First-principles data

| formula | space group | case | functional | remark | result |
|---|---|---|---|---|---|
| In-Ga-O in the amorphous phase (In:Ga at. ratio 3:1) | - | O atom (neighbours Ga at 1.82 Å (which has 4 O), In at 2.14 Å (5 O), In at 2.19 Å (5 O)), defect-free, quenched sample 3 | HSE06 ΔSCF on r2SCAN geometries | not checked against measurements; a learned potential made the glass | O 1s core-level binding energy shift relative to the O average in the defect-free film 0.19 eV |
| In-Ga-O in the amorphous phase (In:Ga at. ratio 1:2) | - | O atom (neighbours Ga at 1.85 Å (which has 4 O), Ga at 1.98 Å (5 O), In at 2.13 Å (5 O); 3.13 Å from the defect) at an O vacancy (charge 0; the missing O was bonded to 4 In; nearest metals In at 1.9 Å, In at 2.1 Å, In at 2.2 Å, Ga at 3.3 Å and In at 3.6 Å) | r2SCAN ΔSCF | not checked against measurements; a learned potential made the glass | O 1s core-level binding energy shift relative to the O average in the defect-free film -0.26 eV |
| hydroxylated β-Ga2O3(010) surface with 5.8 terminal and 5.8 bridging OH groups per nm² | - | O atom (in ClMoO2; bonded to Mo) of the adsorbed product of the step O-H* + MoO2Cl2 → O-MoO2Cl* + HCl, coverage 0.73 per nm² | r2SCAN ΔSCF on r2SCAN+rVV10 geometries | not checked against measurements; the product may have lower forms | O 1s core-level shift with respect to Mo-bound O in gaseous MoO2Cl2 -2.24 eV; O 1s initial-state shift vs. Mo-bound O in MoO2Cl2(g) -0.77 eV; core-hole screening part of the O 1s CLS relative to O bonded to Mo in an isolated MoO2Cl2 molecule -1.47 eV |
| amorphous indium gallium zinc oxide with an atomic ratio of In:Ga:Zn = 2:3:1 | - | O atom (neighbours Ga at 1.90 Å (which has 4 O), Ga at 1.93 Å (5 O), Ga at 1.94 Å (5 O), Ga at 2.31 Å (4 O); 2.61 Å from the defect) at interstitial H (charge -1; as H on metal; nearest metals Ga at 1.6 Å, Zn at 1.7 Å, Ga at 2.5 Å, Ga at 3.0 Å and In at 3.0 Å) | LAK ΔSCF on r2SCAN geometries | not checked against measurements; a learned potential made the glass; usually not the lowest form at this charge; includes a lasting rearrangement of the glass; without the cell's charged background, about 0.2 eV higher per unit of positive charge | O 1s core-level binding energy shift relative to the O average in the defect-free film 0.19 eV |
| β-Si3N4 (0001) with surface densities of 6.0 nm⁻² for NH2 and 6.0 nm⁻² for NH | - | O atom (in a molecule with no bond to the surface; bonded to C; accepting an H bond from N) of intact adsorbed HCOOH, coverage 0.67 per nm² | HSE06 ΔSCF on r2SCAN+rVV10 geometries | not checked against measurements | O 1s core-level shift with respect to C-bound O in gaseous HCOOH -2.61 eV |
| amorphous In-Ga-Zn oxide (In:Ga:Zn = 4:1:1) | - | O atom (of a hydroxyl; neighbours Ga at 1.90 Å (which has 4 O), Zn at 2.10 Å (5 O); H at 0.977 Å; 0.98 Å from the defect) at interstitial H (charge -1; as a hydroxyl; nearest metals Ga at 2.3 Å, In at 2.4 Å, In at 2.6 Å, Zn at 2.7 Å and In at 2.7 Å) | HSE06 ΔSCF on r2SCAN geometries | a learned potential made the glass; metals trap two of the electrons, and in HSE06 such forms are almost never as stable as charge +1; without the cell's charged background, about 0.2 eV higher per unit of positive charge | O 1s core-level binding energy shift relative to the O average in the defect-free film 1.35 eV |
| SiO2 film on the Si(001) substrate in model 3 | - | O atom (bonded to 2 Si at 1.65 Å with an angle of 129°; 2.7 Å from the defect's centre; 1.0 Å into the Si from the interface) at a Si dangling bond (backed by three Si, a centre of the Pb family) with added OH (charge 0; 0.3 Å into the Si from the interface) in a stack | HSE06 ΔSCF | atoms' shifts narrowly missed their lab check; one small model of the interface; includes a wider rearrangement of the stack; atoms move off their sites | ΔE_B(O 1s) relative to the same atom in the defect-free system 0.43 eV |
| a-InGaZnO4 at a low density of 5.24 g/cm³ | - | O atom (of those within 4 Å) whose 1s level changes most at an O vacancy (charge +2) | HSE06 ΔSCF on r2SCAN geometries | not checked against measurements; a learned potential made the glass; without the cell's charged background, about 0.2 eV higher per unit of positive charge; some sites aren't minima in HSE06; most sites include a lasting rearrangement of the glass | average O 1s chemical shift from the mean oxygen binding energy in the defect-free film (32 sites) 0.39 eV; lowest of 32 site-resolved oxygen 1s binding-energy shifts, with the oxygen mean in the defect-free film taken as zero -1.07 eV; O 1s binding energy minus its mean over O atoms in the defect-free film, highest of 32 sites 1.38 eV; mean core-level binding-energy shift ΔE_B of O 1s (3 sites bonded to 1 Ga and 2 Zn, zero at the O average of the defect-free film) 0.40 eV; site-averaged O 1s CLS in 2 In + 1 Ga + 1 Zn coordination (3 sites, site BE minus mean O BE in the defect-free film) 0.46 eV; mean core-level binding-energy shift ΔE_B of O 1s (3 sites bonded to 2 In and 1 Zn, zero at the O average of the defect-free film) -0.35 eV |
| amorphous SiO2 layer between (001)-oriented TiN electrodes with an additional 1.7 oxygen atoms per square nanometre | - | O atom (bonded to 2 Si at 1.64 to 1.68 Å and 1 Ti at 2.49 Å; 2.4 Å into the amorphous SiO2 from the electrode's outer plane) in a stack | r2SCAN ΔSCF | atoms' shifts narrowly missed their lab check; one small model of the interface; the shift's zero is unsure by a few tenths of an eV | O 1s core-electron binding energy shift (ΔCEBE), zeroed at the mean for amorphous SiO2 lying 3 to 5.5 Å from the metal 0.69 eV |
| In-Zn-O in the amorphous phase (In:Zn at. ratio 1:3) | - | O atom (neighbours Zn at 1.97 Å (which has 4 O), Zn at 2.01 Å (4 O), Zn at 2.01 Å (4 O), Zn at 2.07 Å (4 O); 2.76 Å from the defect) at interstitial H (charge -1; as H on metal; nearest metals Zn at 1.6 Å, Zn at 1.9 Å, In at 2.7 Å, Zn at 2.9 Å and Zn at 2.9 Å) | LAK ΔSCF on r2SCAN geometries | not checked against measurements; a learned potential made the glass; usually not the lowest form at this charge; includes a lasting rearrangement of the glass; without the cell's charged background, about 0.2 eV higher per unit of positive charge | O 1s core-level binding energy shift relative to the O average in the defect-free film -0.49 eV |
| Al2O3/Ge(001) | - | O atom (bonded to 2 Ge at 1.81 to 1.84 Å and 1 Al at 2.07 Å; at the interface) in a stack | PBEsol ΔSCF on HSE06 geometries | atoms' shifts narrowly missed their lab check; one small model of the interface | O 1s binding energy shift relative to the average inside the amorphous Al2O3 -0.02 eV; initial-state O 1s core-level shift with respect to the average line position inside the a-Al2O3 1.29 eV; final-state contribution to the O 1s core-level shift relative to the mean line inside the amorphous Al2O3 -1.31 eV |
| bixbyite In2O3 | Ia-3 | Mg on In's site next to Si on In's site, charge 0, on the In site with 6 O at 2.13 to 2.23 Å, atom: O with 1 Si at 1.66 Å and 2 In at 2.36 Å, 1.7 Å from the defect | PBEsol ΔSCF on r2SCAN geometries | such values missed their lab check | ΔE_B(O 1s) relative to the perfect crystal 0.15 eV |
| a-HfO2/a-In2O3 stack | - | O atom (bonded to 3 In at 2.05 to 2.16 Å; 2.5 Å from the defect's centre; 2.7 Å into the amorphous In2O3 from the interface) at an O vacancy with added NH (charge +2; 1.3 Å into the amorphous In2O3 from the interface) in a stack | HSE06 ΔSCF | atoms' shifts narrowly missed their lab check; one small model of the interface; includes a wider rearrangement of the stack | ΔE_B(O 1s) relative to the same atom in the defect-free system 0.02 eV |
| a-HfO2/a-InGa3Zn2O8 stack | - | O atom (bonded to 2 Ga at 1.86 to 1.87 Å and 1 Zn at 2.00 Å; 3.6 Å into the amorphous InGa3Zn2O8 from the interface) in a stack | PBEsol ΔSCF on HSE06 geometries | atoms' shifts narrowly missed their lab check; one small model of the interface | O 1s binding energy shift relative to the average inside the amorphous InGa3Zn2O8 0.24 eV; initial-state O 1s core-level shift with respect to the average line position inside the a-InGa3Zn2O8 0.22 eV; final-state contribution to the O 1s core-level shift relative to the mean line inside the amorphous InGa3Zn2O8 0.02 eV |
| amorphous indium gallium zinc oxide with an atomic ratio of In:Ga:Zn = 5:1:6 | - | O atom (of a hydroxyl; neighbours Zn at 2.03 Å (which has 4 O), In at 2.16 Å (5 O); H at 1.018 Å; 1.02 Å from the defect) at interstitial H (charge -1; as a hydroxyl; nearest metals Zn at 2.3 Å, In at 2.6 Å, In at 2.8 Å, Zn at 2.9 Å and In at 2.9 Å) | r2SCAN ΔSCF | a learned potential made the glass; it may ionize in a larger cell; metals trap two of the electrons, and in HSE06 such forms are almost never as stable as charge +1; without the cell's charged background, about 0.2 eV higher per unit of positive charge | O 1s core-level binding energy shift relative to the O average in the defect-free film 0.82 eV |
| amorphous indium gallium zinc oxide with an atomic ratio of In:Ga:Zn = 10:1:1 | - | O atom (of those within 4 Å) whose 1s level changes most at an O vacancy holding one H (charge +1) | r2SCAN ΔSCF | not checked against measurements; a learned potential made the glass; without the cell's charged background, about 0.2 eV higher per unit of positive charge | average O 1s chemical shift from the mean oxygen binding energy in the defect-free film (12 sites) 0.32 eV; lowest of 12 site-resolved oxygen 1s binding-energy shifts, with the oxygen mean in the defect-free film taken as zero -0.20 eV; O 1s binding energy minus its mean over O atoms in the defect-free film, highest of 12 sites 0.87 eV; O 1s core-level shift (CLS) averaged over the 3 sites with 3 In as bonded neighbours and referenced to the mean O binding energy in the defect-free film 0.09 eV; O 1s core-level shift (CLS) averaged over the 3 sites with 4 In as bonded neighbours and referenced to the mean O binding energy in the defect-free film 0.20 eV |
| amorphous SiO2 with 4.1 OH per nm² | - | O atom (in a molecule with no bond to the surface; bonded to H and P; donating an H bond to O) of intact adsorbed BuPO3H2, coverage 0.69 per nm² | PBEsol ΔSCF on r2SCAN+rVV10 geometries | not checked against measurements; one small patch, and a learned potential made the glass; the surface is metastable, as it has a lower form | core-level O 1s binding-energy shift (relative to O bonded to H and P in gaseous BuPO3H2) -0.71 eV |
| amorphous indium gallium zinc oxide with an atomic ratio of In:Ga:Zn = 1:1:2 | - | O atom (neighbours Ga at 1.86 Å (which has 4 O), Zn at 1.99 Å (4 O), In at 2.17 Å (4 O), Zn at 2.21 Å (5 O); 3.74 Å from the defect) at an O vacancy (charge 0; the missing O was bonded to 2 In and 2 Zn; nearest metals Zn at 1.7 Å, In at 1.8 Å, In at 2.5 Å, Zn at 2.6 Å and Zn at 3.5 Å) | LAK ΔSCF on r2SCAN geometries | not checked against measurements; a learned potential made the glass | O 1s core-level binding energy shift relative to the O average in the defect-free film -0.33 eV |
| a-HfO2 (6.7 OH/nm²) | - | O atom (bonded to H and C, and to Hf of the surface) of intact adsorbed EtOH, coverage 0.84 per nm² | PBEsol ΔSCF on r2SCAN+rVV10 geometries | not checked against measurements; one small patch, and a learned potential made the glass | core-level O 1s binding-energy shift (relative to O bonded to H and C in gaseous EtOH) -0.83 eV |
| W(001)/orthorhombic Hf0.5Zr0.5O2/W(001) stack with 6.0 extra O atoms per nm² | - | O atom (bonded to 2 Hf at 2.06 to 2.21 Å and 2 Zr at 2.22 to 2.66 Å; 2.1 Å from the defect's centre; 4.0 Å into the orthorhombic Hf0.5Zr0.5O2 from the electrode's outer plane that the polarization points away from) at an O vacancy (3.9 Å into the orthorhombic Hf0.5Zr0.5O2 from the electrode's outer plane that the polarization points away from) in a stack | r2SCAN ΔSCF | atoms' shifts narrowly missed their lab check; one small model of the interface; the stack has a lower, rebuilt form; includes a wider rearrangement of the stack | ΔE_B(O 1s) relative to the same atom in the defect-free system 0.51 eV |
| HfO2/nitrided SiO2 on Si(001) | - | mean line of the regular O atoms inside the amorphous SiO2 on the channel's lower face in a stack | r2SCAN ΔSCF on HSE06 geometries | one small model of the interface; includes this model's interface dipole | shift in oxygen 1s binding energy from the average for atoms inside the amorphous SiO2 layer atop the channel 0.31 eV |
| 2H-AlN | - | defect pair of a substitutional oxygen impurity at the nitrogen site and a substitutional oxygen impurity at the nitrogen site, charge 0, atom: O with 3 Al at 1.82 to 1.86 Å, part of the defect | r2SCAN ΔSCF | such values missed their lab check | O 1s core-level shift with respect to O_N in the +1 charge state -1.55 eV; initial-state contribution to the O 1s core-level shift relative to substitutional O on the N site in charge state +1 -1.71 eV; final-state screening term in ΔE_B(O 1s) relative to O_N(q = +1) 0.16 eV |
| bare Si(100), with buckled dimers (p(2×2)) | - | O atom (bonded to C and Ti, and to Si of the surface; one of 2 alike) of intact adsorbed Ti(OMe)4, coverage 0.85 per nm² | PBEsol ΔSCF on r2SCAN+rVV10 geometries | not checked against measurements | core-level O 1s binding-energy shift (relative to O bonded to C and Ti in gaseous Ti(OMe)4) 0.94 eV |
| HfZrO4 | Pc | vacancy of O, polar orthorhombic phase, Hf and Zr in alternate (001) planes, charge -2, on the O site with 2 Hf at 2.13 to 2.25 Å and 2 Zr at 2.13 to 2.26 Å, atom: O with 1 Hf at 2.08 Å and 2 Zr at 2.11 to 2.23 Å, 4.2 Å from the defect | r2SCAN ΔSCF | such values missed their lab check | O 1s BE shift referenced to the same crystallographic site in the pristine host -0.68 eV; O 1s core-level shift with respect to the site-averaged pristine bulk value -0.90 eV; initial-state term of ΔE_B(O 1s) (defective minus perfect crystal, same site) -0.55 eV; final-state contribution to the O 1s core-level shift relative to the same site in the perfect crystal -0.13 eV |
| In-Ga-O in the amorphous phase (In:Ga at. ratio 2:1) | - | O atom (neighbours Ga at 1.90 Å (which has 5 O), In at 2.03 Å (4 O), In at 2.04 Å (5 O)), defect-free, quenched sample 1 | r2SCAN ΔSCF | not checked against measurements; a learned potential made the glass | O 1s core-level binding energy shift relative to the O average in the defect-free film -0.04 eV |
| monoclinic HfO2(010) between W(110) electrodes with 5.6 more O per nm² | - | O atom (bonded to 2 Hf at 2.09 to 2.21 Å and 2 W at 2.17 to 2.23 Å; 1.8 Å into the monoclinic HfO2(010) from the electrode's outer plane) in a stack | r2SCAN ΔSCF | atoms' shifts narrowly missed their lab check; one small model of the interface; the shift's zero is unsure by a few tenths of an eV | O 1s core-level shift with respect to the mean binding energy 3–5.5 Å from the metal in m-HfO2(010) -0.10 eV |
| bare Rh(111) slab | - | O atom (bonded to H and C, and to Rh of the surface) of intact adsorbed CF3COOH, coverage 1.01 per nm² | RPBE ΔSCF on r2SCAN+rVV10 geometries | not checked against measurements | XPS chemical shift of O 1s vs. O bonded to H and C in the free CF3COOH molecule, corrected by adding the adsorbate-free surface's work function -3.85 eV |
| Ga-Zn-O in the amorphous phase (Ga:Zn at. ratio 1:1) | - | O atom (neighbours Ga at 1.83 Å (which has 4 O), Zn at 1.94 Å (4 O), Zn at 2.02 Å (4 O); 3.4 Å from the defect) at an O vacancy (charge 0; the missing O was bonded to 1 Ga and 3 Zn; nearest metals Ga at 1.6 Å, Zn at 1.8 Å, Zn at 2.5 Å, Zn at 2.7 Å and Ga at 3.6 Å) | HSE06 ΔSCF on r2SCAN geometries | not checked against measurements; a learned potential made the glass | O 1s core-level binding energy shift relative to the O average in the defect-free film -1.17 eV |
| In-terminated InP(001)/Al2O3 heterostructure | - | O atom (bonded to 1 Al at 1.77 Å and 2 In at 2.07 to 2.10 Å; 0.3 Å into the InP from the interface) in a stack | PBEsol ΔSCF on HSE06 geometries | atoms' shifts narrowly missed their lab check; one small model of the interface; includes this model's interface dipole | O 1s binding energy shift relative to the average inside the amorphous Al2O3 -1.22 eV; initial-state O 1s core-level shift with respect to the average line position inside the a-Al2O3 -0.13 eV; final-state contribution to the O 1s core-level shift relative to the mean line inside the amorphous Al2O3 -1.09 eV |
| In-Zn-O in the amorphous phase (In:Zn at. ratio 2:1) | - | O atom (neighbours Zn at 1.97 Å (which has 4 O), In at 2.20 Å (5 O), In at 2.27 Å (7 O), In at 2.37 Å (6 O); 2.76 Å from the defect) at an O vacancy (charge +2; the missing O was bonded to 3 In; nearest metals In at 2.1 Å, In at 2.6 Å, In at 3.4 Å, In at 3.5 Å and In at 3.5 Å) | HSE06 ΔSCF on r2SCAN geometries | not checked against measurements; a learned potential made the glass; without the cell's charged background, about 0.2 eV higher per unit of positive charge | O 1s core-level binding energy shift relative to the O average in the defect-free film 0.11 eV |
| Ru(0001), with a quarter layer of O in hcp hollows (2×2) | - | O atom (bonded to C, and to Ru of the surface) of intact adsorbed MeCHO, coverage 0.99 per nm² | r2SCAN ΔSCF on r2SCAN+rVV10 geometries | not checked against measurements | core-level O 1s binding-energy shift (relative to O bonded to C in gaseous MeCHO, after adding the adsorbate-free surface's work function) -1.16 eV; initial-state part of the O 1s shift (relative to O bonded to C in gaseous MeCHO, after adding the adsorbate-free surface's work function) 2.64 eV; final-state (screening) part of the O 1s shift (relative to O bonded to C in gaseous MeCHO, after adding the adsorbate-free surface's work function) -3.80 eV |
| a-Al2O3/a-InGaZnO4 stack | - | O atom (bonded to 4 Al at 1.77 to 2.11 Å; 4.1 Å from the defect's centre; 4.5 Å into the amorphous Al2O3 from the interface) at an O vacancy (charge +2; 0.4 Å into the amorphous Al2O3 from the interface) in a stack | HSE06 ΔSCF | atoms' shifts narrowly missed their lab check; one small model of the interface; includes a wider rearrangement of the stack; atoms move off their sites; the band offset between the layers probably has the wrong sign | O 1s core-level shift with respect to the mean binding energy in the interior of a-InGaZnO4 without the defect 1.31 eV |